First-principles data

zinc sulfide (ZnS) (F-43m, #216), Ag interstitial at the Zn-core 30° Shockley partial dislocation, Burgers vector 1/6⟨112⟩, line along ⟨110⟩, glide plane (111), core structure: glide set, unreconstructed, one defect per 15.2 Å of line by r2SCAN (remark: this method missed its lab check in Si; includes the potential of a charged line, which depends on the cell) -> binding energy to the dislocation (positive = attractive) at a Fermi level 0.99 eV above the VBM 0.22 eV, binding energy to the dislocation (positive = attractive) at a Fermi level 1.88 eV above the VBM 1.41 eV
SnSSe/PtSe2 heterobilayer (top/bottom) in AbC/AcB stacking, upper layer S-Sn-Se bottom to top, sites labeled bottom to top, uppercase for anions and lowercase for cations, strained to the same lattice parameter by optB86b-vdW (remark: not checked against measurements; rough, as the gap is nearly or fully closed) -> E_v vs. top-surface vacuum level -5.363 eV, E_CBM − E_vac (top side) -5.277 eV
low-density amorphous InGaZnO4 (5.24 g/cm³), O vacancy holding one H (charge 0; as H on metal; the missing O was bonded to 2 Ga and 1 Zn; nearest metals Zn at 1.6 Å, Ga at 1.9 Å, Ga at 2.7 Å, Zn at 2.8 Å and Zn at 3.6 Å) by r2SCAN (remark: not checked against measurements; a learned potential made the glass; this form is never the stable one in HSE06) -> square root of the second central moment of the full EPR spectrum due to In, Ga and H hyperfine interactions 104.2 mT, rms EPR linewidth ΔB_rms (whole pattern, In, Ga and H hyperfine structure, top-contributing nucleus left out) 6.3 mT, spin-density participation ratio normalised to a cell of about 170 atoms 0.031
dissociation of adsorbed Ta(CH3O)4 into adsorbed Ta(CH3O)3 and CH3O on Al-terminated Al3Ta(110) with 10.8 preadsorbed O atoms per nm², simulation cell of 1.4 nm² in the surface plane by rev-vdW-DF2 (remark: this method missed its lab check on clean surfaces' barriers; the surface itself rearranges; the layer rearranges into a lower form than its reference; the layer has a lower arrangement that the search missed; the barrier may be too high, as the path starts above the reactants' lowest state; the saddle has no imaginary mode on a rigid slab; counts from the reactant's rearranged layer; the barrier may be too low, as DFT didn't follow the whole path) -> forward barrier E_a,fwd, referenced to the adsorbed reactant 1.28 eV
one Br atom on freestanding h-BN monolayer with a V_B defect having its 3 rim sites occupied by substitutional O, atom at the site where it lands by r²SCAN+rVV10 -> absolute height relative to the sheet midplane 2.72 angstrom, Bader net charge Q_Br -0.23 e, magnetic moment in the PAW sphere of Br 0.51 Bohr magnetons, nearest-neighbour Br(guest)–N(sheet) separation 2.70 angstrom, maximum atomic displacement Δr_max within the membrane 0.04 angstrom, net magnetic moment 1 Bohr magnetons
hydrogenated amorphous silicon carbide (SiC:H) with 42% H (modelled as Si40C44H60), reaction Si-C + H2S → Si-SH + H-C of one molecule with one Si-C bond, at one 1.9 Å bond picked for a low transition state, with the attacked Si bonded to 4 C, and the leaving C to 4 Si at angles of 86°, 121° and 122° to the bond by PBE0-D3(BJ) on r²SCAN+rVV10 geometries (remark: the glass is a bond-switching model) -> calculated Γ-point band gap of the cell before the molecule is introduced 4.32 eV, calculated E_g (supercell, Γ, pre-reaction complex) 4.27 eV, calculated gamma-point energy gap of the simulation cell at the TS geometry 4.26 eV, calculated HOMO–LUMO gap of the product cell at Γ 4.18 eV
HfAu3 intermetallic (Pmmn, #59), with lattice parameters ordered a < b by r²SCAN + Boltzmann transport (remark: this method missed its lab check) -> electrical resistivity due to phonon scattering at 673 K, current along a 50.5 μΩ·cm, ρ_ph along the b axis at 673 K 33.2 μΩ·cm, electron-phonon resistivity at 673 K along [001] 76.4 μΩ·cm, ρ_ph,avg at 673 K (average over directions) 47.6 μΩ·cm
hydroxylated (0001) surface of wurtzite ZnO with 5.6 bridging OH groups per nm², surface Zn atom (bonded to 4 O; 1.3 Å below the adsorbate-free surface's top heavy atom; Zn-O 1.95 to 2.11 Å; one of 2 alike) beside the adsorbed product of the step O-H* + O-GaMe2* → (O)2GaMe* + CH4 (earlier: GaMe3 binds at O-H and loses Me as CH4), at a coverage of 0.92/nm² by r²SCAN ΔSCF on r²SCAN+rVV10 geometries (remark: its lab check passed, but had no case like this; the slab has an unscreened polarization field; the product may have lower forms) -> relaxation contribution to the Zn 2p3/2 chemical shift with respect to the substrate peak 0.20 eV
α-quartz SiO2(10-10) with 7.6 vicinal silanols per nm², C atom (in C5H16NSi, which has no bond to the surface; bonded to 3 H and Si; C-Si 1.85 Å; one of 2 alike) of reacted SiMe3(NMe2) (turned into C5H16NSi (with H from the slab, with no bond to the surface)), coverage 0.76 per nm² by r²SCAN ΔSCF on r²SCAN+rVV10 geometries (remark: not checked against measurements; other products may be lower) -> C 1s core-level shift relative to C bonded to 3 H and one Si in gas-phase SiMe3(NMe2) 0.75 eV, initial-state C 1s binding-energy shift vs. C bound to 3 H and Si in gas-phase (dimethylamino)trimethylsilane (DMATMS) 1.48 eV, screening part of the carbon 1s core-level shift measured from C with 3 H and one Si as bonded neighbours in SiMe3(NMe2) vapour -0.73 eV
wurtzite aluminum nitride, defect pair of a Ti-on-Al substitution and a Si-on-Al substitution, charge 0, spin 1, about C1 symmetry, nucleus: Ti with 4 N at 2.06 to 2.18 Å, part of the defect and with the most spin by HSE06 (remark: transition-metal guests' couplings missed their lab check; much of the isotropic part may be the PAW potential's error; the orbital term is left out, and may be large) -> isotropic HFCC of titanium-47 31.9 MHz
the reaction H2O* → OH* + H* on Ru(10-15) precovered with 5.9 C2H5 per nm², 1.35 nm² cell by r²SCAN+rVV10//rev-vdW-DF2 (remark: the same calculation in rev-vdW-DF2 missed its lab check on clean surfaces' barriers; the layer has a lower arrangement that the search missed; the search may have missed a lower arrangement of the layer; any barrier to entering the layer is left out) -> E_a,app (from the gas-phase reactant) 0.14 eV
amorphous In-Zn oxide (In:Zn = 5:1), In atom (bonded to 5 O; 3.56 Å from the defect) at an O vacancy holding one H (charge +1; as H on metal; the missing O was bonded to 3 In; nearest metals In at 1.9 Å, In at 2.0 Å, In at 2.1 Å, In at 3.6 Å and In at 3.7 Å) by LAK on r²SCAN geometries (remark: such values missed their lab check, which had only other elements; a learned potential made the glass) -> ¹¹⁵In NQCC (C_Q) -413 MHz
an O vacancy holding one H in amorphous In-Sn oxide (In:Sn = 5:1), charge +1, with H bonded to Sn at 1.79 Å, In at 1.82 Å, and 2.42 Å from the nearest O by r2SCAN (remark: a learned potential made the glass; this method's wavenumbers just missed their lab check) -> ω_max of H (harmonic) 1979 cm^-1, QTAIM charge of H -0.44 e
monoclinic hafnium oxide, defect pair of a Ti-on-Hf substitution and a N-on-O substitution, charge 0, spin 1/2, on the O site with 3 Hf at a mean 2.08 Å, about C1 symmetry, nucleus: O with 3 Hf at 2.04 to 2.14 Å, 2.8 Å from the atom with the most spin by HSE06 (remark: this charge is never the stable one) -> p contribution to the site's PAW-sphere spin magnetisation 0.019 electrons
Ti2AlC (P63/mmc), Cl migration by the interstitial mechanism, in the slowest direction, along [001] by r²SCAN+rVV10 + harmonic transition-state theory on rescaled r²SCAN geometries and vibrations (remark: not checked against measurements; one saddle of the network is mostly a move of host atoms, with an assumed prefactor; a lower path may have been missed; most of the impurity would be trapped at vacancies, so a measured diffusivity would be lower) -> log10 of the diffusion coefficient in m²/s at 100 °C -74.9, log10 of the diffusion coefficient in m²/s at 400 °C -44.2, log10 of the diffusion coefficient in m²/s at 800 °C -30.0, diffusion activation energy Q (from the slope of the Arrhenius plot at 400 °C) 5.09 eV, log₁₀ of the diffusivity prefactor in m²/s at 400 °C -6.1
missing O atom with S added, near the boundary of amorphous HfO2 on amorphous In2O3, 0.0 Å into the a-HfO2 from interface 1 by HISS (remark: one site in one model; a lower state of another sort isn't counted; a lower structure may be missing; not checked against measurements) -> sulfur binding energy (positive when bound, relative to the free atom) for a charge-conserving reaction at q = +2 1.82 eV, binding energy of S relative to a free S atom (positive if bound), Fermi level at the CBM of amorphous In2O3 3.42 eV